Computed values

## LaSe₂S (Cmcm, #63)
r2SCAN+D4 results
ρ_calc: 5.62 g/cm3
formation energy with respect to competing phases: 41 meV atom⁻¹
DOS at the Fermi level: 0.17 per eV per atom

## (110) defect chalcopyrite HgIn₂Te₄ surface
the study of adsorption in HSE06+D4 (starting from r2SCAN's structures) results
remark: at this coverage
HSE06+D4 adsorption energy of hydrogen: 0.71 eV